r²SCAN-D4//ωB97X-D3(BJ) run on gas-phase dissociative ionization e⁻ + Ir(Me-amd)(cod) → Ir(Me-amd)⁺ + cod + 2 e⁻, Me-amd: N,N'-dimethylacetamidinato, cod: 1,5-cyclooctadiene (remark: not checked against measurements) finished: thermochemical threshold energy at 0 K = 11.10 eV
r²SCAN + Boltzmann transport with a constant mean free path run on Au4Ca3 in R-3, r2SCAN-relaxed structure (remark: this method missed its lab check; the bands' parts of the mean Hall coefficient nearly cancel, so unequal scattering could change even its sign) finished: ordinary weak-field Hall coefficient at 295 K (negative if electron-like) (field along a) = -2.28 ×10⁻¹⁰ m³/C, ordinary weak-field Hall coefficient at 295 K (negative if electron-like) (field along c) = -4.18 ×10⁻¹⁰ m³/C, ordinary weak-field Hall coefficient at 295 K (negative if electron-like) (averaged over directions) = -2.91 ×10⁻¹⁰ m³/C
DFT (r2SCAN) run on In-Ga-Zn oxide (amorphous, 2:3:1 metal atomic ratio), O atom (bonded to 1 In and 2 Ga; 3.67 Å from the defect) at an O vacancy (charge 0; the missing O was bonded to 1 In, 1 Ga and 1 Zn; nearest metals Ga at 1.4 Å, Zn at 2.0 Å, In at 2.0 Å, In at 3.3 Å and Zn at 3.4 Å) (remark: not checked against measurements; a learned potential made the glass; with the core hole its sign may differ) finished: initial-state O 1s binding-energy shift (relative to its element's mean in the defect-free film) = -0.35 eV, initial-state O 1s binding-energy shift (relative to the same atom without the defect) = -0.39 eV
rev-vdW-DF2 run on surface reaction Si3H8(ads) → SiH3SiH2SiH2(ads) + H(ads) on Ni/Si-terminated NiSi(111) with 2.6 Si adatoms per nm², 1.16 nm² surface supercell finished: Si-H distance in the transition state (breaking bond) = 1.71 Å, magnitude of the transition state's imaginary frequency (rigid slab) = 247 cm-1, net Bader charge on the adsorbate in the transition state = -0.25 e, zero-point correction to the forward barrier = -0.10 eV
DFT (r2SCAN) run on Ca/Hf co-substituted wurtzite GaN with cation-site fractions of 8.33% Ca and 8.33% Hf, (0001)-oriented film at 0% biaxial strain, single Ga40Ca4Hf4N48 special quasirandom structure (remark: not checked against measurements) finished: longitudinal sound speed along c at open circuit = 7.05 km/s
ωB97X-D3(BJ) run on bimolecular gas-phase exchange SiH(CH3)3 + AlCl3 → SiHCl(CH3)2 + Al(CH3)Cl2 finished: Si-C distance (reacting bond in the first reactant) = 1.87 Å, Si-C Mayer bond order (reacting bond in the first reactant) = 1.11, Hirshfeld charge on the Si in the first reactant = 0.36 e, Al-Cl distance (reacting bond in the second reactant) = 2.07 Å, Al-Cl Mayer bond order (reacting bond in the second reactant) = 1.27, Hirshfeld charge on the Al in the second reactant = 0.54 e
transition-state theory on rev-vdW-DF2//r²SCAN+rVV10 run on bare Mo(110), MoO2Cl2 adsorbed on a full inhibitor layer of diethyl sulfide (bound by Et2S → C2H5S* + C2H5*; 2.6 per nm²), 1.54 nm² cell (remark: not checked against measurements; the inhibitors move aside, over an unknown barrier; with estimated vibrations) finished: Arrhenius activation energy of molecular desorption (400 °C) = 3.36 eV, log10 of the rate constant of molecular desorption in s⁻¹ (250 °C) = -14.2, log10 of the rate constant of molecular desorption in s⁻¹ (400 °C) = -7.0, log10 of the rate constant of molecular desorption in s⁻¹ (550 °C) = -2.4
ωB97X-D3(BJ) run on gaseous ReBr2⁺, quintet, cation of: rhenium dibromide finished: zero-point energy = 0.044 eV